Simulation summary

- LaLu5ScAlO12 (space group Cm): DFT (r2SCAN) (remark: doubtful: the cell and its end members may not have kept one structure) mixing energy relative to LaLu₅Al₂O₁₂ and LaLu₅Sc₂O₁₂ in the Cm structure 26.86 meV/atom
- Co₃FeAl₂ (space group P3̄m1): DFT (PBE) electronic DOS in a window of about ±0.4 eV centered on the Fermi energy 0.405 states/eV per atom, spin polarization near the Fermi level 24.84 %, maximum atom-resolved spin moment 2.692 μB
- ScYN₂ (space group P4/nmm): DFT (PBE) K_0 170 GPa
- KAuF4 (space group I4/mcm), neutral F vacancy, 24-atom cell, from the pure elements: DFT (PBE) (remark: doubtful) formation energy E_f 2.95 eV
- SiSSe, point defect As_Se in a sheet, 1 out of 12: DFT (PBE) (remark: doubtful) workfunction 5.65 eV
- WIn₆O₁₂ (space group R3̄): TPSS (remark: doubtful: it includes the strain energy of another functional's geometry) formation energy from the elements -1.72 eV/atom
- GaScMgO₄ (space group R3m): DFT (PBEsol) elastic modulus C13 117.2 GPa, elastic modulus C33 239.8 GPa, elastic modulus C44 73.62 GPa, ν (Hill average) 0.320, polycrystalline P-wave velocity 7.777 km s⁻¹, polycrystalline shear wave velocity 4.002 km s⁻¹
- ordered HgS₀.₅Se₀.₅ (space group P3m1), neutral point defect V_Se, (0001) biaxial strain ε = -0.75%, 36-atom cell, relative to the pure elements: DFT-LDA (remark: doubtful: it includes the strain energy of another functional's geometry) formation energy E_f 1.96 eV
- (001)-oriented MnP-type NiSi surface (space group Pnma), film 8.4 angstroms in thickness: DFT (PBE) workfunction 4.53 eV [experiment: NiSi (Pnma): work function = 4.82 eV]
- CdZnSe2 (space group R3m), (11-20) surface, 8.4 Å film: HSE06@PBE E_vac − E_CBM 4.01 eV
- InAlNSb (space group P3m1), (11-20) surface, 3.9 Å film: DFT (PBEsol) valence band maximum below the vacuum level 5.14 eV
- Ni₂CoRuSi₈ (space group R3̄m): DFT (PBEsol) computed band-gap energy 0.00 eV